First-principles data

formula	space group	case	functional	remark	result
Nb2SSe3	P-6m2	neutral H interstitial defect (H_i), 36-atom cell	GFN1-xTB (tight binding)	-	DOS within ~0.4 eV of E_F 0.969 states/eV per atom
Ga2AlN3	Imm2	(010) surface, 19.1 Å film	GGA-PBE	-	surface energy 1.7 J/m^2
GeSi2	Cm	B replacing Si (B_Si) (site 8 of 8), 1 in 16	GGA-PBEsol	-	calculated largest energy gap near the Fermi level 0.274 eV; calculated electronic gap between occupied and empty levels 0.000 eV
chalcopyrite CuAlS2	I-42d	Br substituting for S, 1 in 16	PBE+D3(BJ)	doubtful	total spin moment m_s of the cell 0.003 Bohr magnetons; largest local spin magnetic moment μ_spin 0.000 Bohr magnetons